First-principles data

Calculations on Ca3NiReSe7 [I4mm, No. 107] (at p = 4.5 GPa) with DFT-PBEsol yield a DOS near EF (about ±0.4 eV) of 0.530 states/eV per atom.

Calculations on W3PtS2Se6 [P3m1, No. 156] ([1-100]–[0001] shear strain: +2.25%) with DFT-r2SCAN yield a DOS near EF (about ±0.4 eV) of 0.216 states/eV per atom.